formula  case  theory  remark  result
clean Cu(111)  one impact of a neutral 15 eV Ar atom, incident along the normal, aimed at a point 0.1 Å from the middle of the widest gap between the top atoms, on a line that passes 1.36 Å from Cu at the top and 1.47 Å from Cu at the top, slab at 0 K  r2SCAN molecular dynamics  not checked against measurements; one trajectory, not a mean  number of the slab's bonds left broken 0.00
clean (100) surface of silicon with buckled dimers in a p(2×2) arrangement  one impact of a neutral 35 eV Ar atom, incident along the normal, on a line that passes 1.79 Å from Si at the top and 0.84 Å from Si 1.4 Å below the top, slab at 0 K  r2SCAN molecular dynamics  not checked against measurements; one trajectory, not a mean  number of the slab's bonds left broken (between the atoms that remain, after relaxing) 7; number of new bonds in the slab (between the atoms that remain, after relaxing) 12
clean Pt(111)  one impact of a neutral 14.3 eV Xe atom, 45° off-normal incidence, aimed along a line 1.84 Å from one top-layer Pt atom and 1.91 Å from another, substrate temperature 0 K  r2SCAN molecular dynamics  not checked against measurements; one trajectory, not a mean  number of the slab's bonds left broken 0.00